Computed values

| Compound | Symmetry | Method | Onset of direct absorption at 1 per μm [eV] | Calculated onset above band gap [eV] | Onset of direct absorption at 10 per μm [eV] | Direct absorption at 589 nm [per μm] | Efficiency of an ideal solar cell 0.5 μm thick by direct absorption [%] |
|---|---|---|---|---|---|---|---|
| C$_{10}$H$_{14}$O$_2$ | Cc | r²SCAN+rVV10 shifted to the HSE06 gap | 6.07 | 0.06 | 6.13 | 0.00 | 0.0 |
| Ca$_3$Tl$_2$Cl$_8$ | C2/m | r²SCAN+rVV10 shifted to the HSE06 gap | 5.70 | 0.06 | 5.81 | 0.00 | 0.0 |
| TcAcSrN$_4$ | P2$_1$/m | r²SCAN shifted to the HSE06 gap | 3.15 | 0.19 | 3.43 | 0.00 | 3.0 |
| CsBiF6 | R-3 | r²SCAN shifted to the HSE06 gap | 5.68 | 0.28 | 5.86 | 0.00 | 0.0 |